Simulation summary

crystal & space group & functional & atomic volume [Å³/atom] \\
\hline
LiAg2 & Fd-3m & SevenNet-0 (machine-learned potential) & 20.3 \\
La$_{4}$Ni$_{6}$Pt$_{2}$SiGe$_{7}$ & No. 121 & r²SCAN & 17.4 \\
La$_{4}$SnPbGe$_{4}$ & No. 83 & optPBE-vdW & 27.4 \\
Co2PdPt4 & I4mm & PBEsol & 13.8 \\